DFT results

Q: What does GGA-PBEsol give for the point defect Ag_Fe in CsCl-type TiFe (1 of 16 replaced)?
A: The lattice constant a is 2.934 Å, the mean dopant–neighbour distance over the 8 closest atoms is 2.622 Å and the per-atom volume change ΔV/V0 is 2.196 %.

Q: What does GGA-PBEsol give for Ta substituting for Zr in Zr2Rh4AlPb (space group R-3m) (1 in 8)?
A: The near-Fermi-level density of states (DOS, window half-width ≈ 0.4 eV) is 0.562 states/eV per atom.

Task: estimate the MACE-MPA-0+D3(BJ) (machine-learned potential) result for BiSbSTe2 (space group C2/m, monoclinic).
Answer: heat of formation -0.28 eV atom⁻¹

Task: estimate the HSE result for the point defect Bi_S in a sheet of zirconium(IV) sulfide (1 of 24 replaced) (remark: doubtful).
Answer: total magnetic moment per cell 1 μB and max. atomic spin moment ms 0.298 μB